{"formula": "Sc2MgPd4Ga", "sg": "P4/mmm", "xc": "DFT (r2SCAN)", "interband ε_2 at 3 eV": 8.6, "interband ε_2 at 5 eV": 9.2}